Calculated properties

r2SCAN+rVV10 predicts that cubic zirconia(111) on top of rhombohedral KLaO2(0001) has a work of separation of 0.31 J/m², a shortest distance across of 2.95 Å and an interface dipole of 1.20 eV. r²SCAN gives the crystalline Ti3TaC4–a-ZrO2 interface (remark: a learned potential made the glass; this method failed its lab check) an effective work function of 4.279 eV. r2SCAN with HSE06 band edges predicts that SiGe(100) with a titanium nitride overlayer (remark: this method failed its lab check) has an electron barrier of 1.01 eV and a hole barrier of 0.03 eV. r2SCAN with HSE06 band edges gives 3C-SiC(100) with an AuPb3 overlayer (remark: this method failed its lab check) an electron barrier of 0.49 eV and a hole barrier of 1.73 eV. r²SCAN gives the largely disordered PbZn–a-Al2O3 interface, with 4.5 interfacial O atoms per nm² (remark: a learned potential made the glass; this method failed its lab check) an effective work function of 4.638 eV. r2SCAN with HSE06 band edges gives CdZnTe2(110) with a PtTe overlayer (remark: this method failed its lab check) an electron barrier of 0.76 eV and a hole barrier of 0.71 eV. HSE06+SOC gives Al0.4375Ga0.5625P/Al0.75Ga0.25P on GaP(110) an electron barrier from the first layer into the second of -0.184 eV, a hole barrier from the first layer into the second of 0.177 eV, a calculated first layer's gap of 2.202 eV and a calculated second layer's gap of 2.196 eV. r2SCAN+rVV10 with HSE06 band edges predicts that the tetragonal calcium molybdate (001)/trigonal GST(0001) heterojunction has a valence offset (film less substrate) of -3.56 eV and a conduction offset (film less substrate) of 0.93 eV.